{"formula": "orthorhombic PdS2", "sg": "Pbca", "case": "geometry optimized with r2SCAN", "xc": "r²SCAN0", "computed lowest direct bandgap [eV]": 2.81}
{"formula": "Ag7AsS6", "sg": "P213", "case": "geometry optimized with r2SCAN", "xc": "r²SCANh", "computed lowest direct bandgap [eV]": 1.42}
{"formula": "YAG (Y3Al5O12)", "xc": "r²SCANh", "computed lowest direct bandgap [eV]": 6.01, "experiment": "optical gap = 6.2 eV (garnet, approximate, ultraviolet absorption)"}
{"formula": "Bi3O4Cl", "sg": "C2/c", "case": "geometry optimized with r2SCAN", "xc": "CAM-B3LYP", "computed lowest direct bandgap [eV]": 6.49}